According to one-shot HSE06 on r²SCAN+rVV10 orbitals and geometries, a free-standing (010) film of 6 cation layers cut from monoclinic (P21/c) HfO2 (with 1 H2O taken up on each face per 26 Å² cell) (remark: this method missed its lab check; sensitive to the arrangement of H; the k-mesh can miss a band edge) has an ionization energy (IE) from the bulk VBM to the higher of the two faces' vacuum levels of 7.85 eV and an ionisation energy from the bulk band edge (face with the lower vacuum level) of 7.55 eV.
At the one-shot HSE06 on r²SCAN+rVV10 orbitals and geometries level, a free-standing (010) slab of nonpolar orthorhombic (Pbcn) Hf$_{0.5}$Zr$_{0.5}$O$_{2}$ with 6 cation layers (indexed on a 4.9 × 5.7 × 5.2 Å cell, Hf and Zr in alternate planes, with 2 H2O taken up on each face per 26 Å² cell) (remark: this method missed its lab check; it may have no barrier to the lower form; sensitive to the arrangement of H; only metastable; the k-mesh can miss a band edge) shows an ionization energy (IE) from the bulk VBM to the higher of the two faces' vacuum levels of 7.61 eV and an ionisation energy from the bulk band edge (face with the lower vacuum level) of 7.03 eV.
At the r²SCAN+rVV10 level, a slab model of the monoclinic ZrO$_{2}$ (111) surface (P21/c, free-standing, 5 cation layers) (1×2 cell, bare) (remark: not checked against measurements; the k-mesh can miss a band edge) shows an average ionization potential of the two surfaces of 7.11 eV, an average electron affinity (EA) of the top and bottom surfaces of 2.88 eV and a computed E$_{g}$ (counting any surface states) of 4.23 eV.